First-principles data

According to PBEsol, at 300 K with vibrations, the Tb-Pt-Ga compound Tb₄PtGa₁₂ [Im3̄m, #229] has a mean atomic volume at T = 300 K from the PBEsol functional with lattice vibrations of 18.39 Å3/atom. At the PBEsol, at 300 K with vibrations level, the Co-Zn compound Co₄Zn₉ [I4̄3m, #217] shows a mean atomic volume at T = 300 K from the PBEsol functional with lattice vibrations of 12.93 Å3/atom. According to PBEsol, at 300 K with vibrations, TiCoB [Cmcm] has a mean atomic volume at T = 300 K from the PBEsol functional with lattice vibrations of 10.38 Å3/atom. At the PBEsol, at 300 K with vibrations level, the manganese cobalt boride MnCoB₂ [Pmn2₁, #31] shows a mean atomic volume at T = 300 K from the PBEsol functional with lattice vibrations of 7.89 Å3/atom.